Simulation summary

HSE06 at r²SCAN's lattice gives N on O's site next to interstitial H in HfO2 (Pca21) (charge +2, at a 3-fold site of O, C1 symmetry) a H···O distance from the defect H atom to the nearest acceptor it points toward of 2.232 Å and a nitrogen–hydrogen bond distance in the defect center of 1.014 Å.